DFT results

PbCO3 (Pmmn) (on the lattice of BaCO3) was studied in TASK, where its effective mass of electrons equals 1.52 m0.
Within r2SCAN, VTi3O8 (C222, no. 21) (-2.25% equibiaxial strain in (100), other strain components zero) (remark: doubtful: the cells may be in different spin or electronic states, so their differences needn't come from the stated change) is found to have an electronic density of states near the Fermi level (within about 0.4 eV) of 0.231 states/eV per atom, a DOS spin polarization near EF of 97.99 %, a maximum local spin moment of 0.929 μ_B and an E_strain of 22.34 meV/atom.
Within r2SCAN, Pb3Be3S2Se4 (Cm) (+0.75% uniaxial strain along [010]) is found to have an a-axis lattice constant of 15.19 Å, a b-axis length of 3.869 Å, a c lattice constant of 10.32 Å, a density of 5.636 g/cm^3, a mean nearest-neighbour (NN) spacing of 2.338 Å and a distance from lead to the closest atom in its first coordination shell of 2.690 Å.
Within r2SCAN, Re2GaC (P63/mmc) is found to have an electronic density of states near the Fermi level (within about 0.2 eV) of 0.763 states/eV per atom.
Within PBEsol, Zn2SeO (P-4m2) is found to have a mean atomic volume of 16.3 Å^3/atom.
Al2Cd3Se6 (R3, no. 146) was studied in MACE-MPA-0 (machine-learned potential), where its ΔHf equals -0.71 eV/atom.
Within HSE06, Cs2CaCd2S4 (C2/m) is found to have a mean atomic volume of 29.5 Å^3/atom.
Within PBEsol, FeNaS2 (I-42d, no. 122) is found to have a maximum local spin moment of 2.845 μ_B.